First-principles data

Crystal	Space group	Theory	Result
HfRuSb	F-43m	r²SCAN	nearest-neighbour bond length d(Hf–Ru) 2.72 Å; nearest-neighbour bond length d(Ru–Sb) 2.72 Å
tetragonal Ga2NTi6	#139	r²SCAN	nearest-neighbour bond length d(Ti–N) 2.07 Å; nearest-neighbour bond length d(Ti–Ga) 2.83 Å
orthorhombic P4Rh4Y3	#71	r²SCAN	nearest-neighbour bond length d(Rh–P) 2.41 Å; nearest-neighbour bond length d(Y–P) 2.83 Å
monoclinic DyHoNa2S4	#10	r²SCAN	nearest-neighbour bond length d(Ho–S) 2.73 Å; nearest-neighbour bond length d(Dy–S) 2.74 Å; nearest-neighbour bond length d(Na–S) 2.91 Å
monoclinic Se3V2	#15	r²SCAN	nearest-neighbour bond length d(V–Se) 2.49 Å
monoclinic Po6Tl2U3	#12	r²SCAN+rVV10	nearest-neighbour bond length d(U–Po) 3.20 Å; nearest-neighbour bond length d(Tl–Po) 3.44 Å
tetragonal AtFYb	#129	r²SCAN+rVV10	nearest-neighbour bond length d(Yb–F) 2.40 Å; nearest-neighbour bond length d(Yb–At) 3.33 Å
orthorhombic TmZn2	#74	r²SCAN	nearest-neighbour Zn–Zn distance 2.52 Å; nearest-neighbour bond length d(Tm–Zn) 2.99 Å
trigonal Cu2LaSb2Sr	#164	r²SCAN+rVV10	nearest-neighbour bond length d(Cu–Sb) 2.57 Å; nearest-neighbour bond length d(La–Cu) 3.23 Å; nearest-neighbour bond length d(Sr–Sb) 3.40 Å
triclinic C10H15Cl	#2	r²SCAN+rVV10	nearest-neighbour bond length d(C–H) 1.09 Å; nearest-neighbour bond length d(C–Cl) 1.83 Å
orthorhombic CsF9Pu3	#38	r²SCAN	nearest-neighbour bond length d(Pu–F) 2.29 Å; nearest-neighbour bond length d(Cs–F) 3.21 Å
tetragonal CsNpO4Rb	#107	r²SCAN+U	nearest-neighbour bond length d(Np–O) 1.90 Å; nearest-neighbour bond length d(Rb–O) 3.02 Å; nearest-neighbour bond length d(Cs–O) 3.04 Å